DFT results

Task: estimate the r2SCAN+D4 result for Hg2RhSeF5 (Cm).
Answer: mean atomic volume 17 Å^3/atom

Q: What does r²SCAN give for Tl2SnF6 (P-3m1)?
A: The calculated band-gap energy is 4.8 eV.